DFT results

Q: What does r2SCANh give for trigonal Hg2Mg4SeTe5 (P3m1, trigonal) (-0.8% uniaxial strain parallel to [11-20])?
A: The calculated bandgap is 0.74 eV.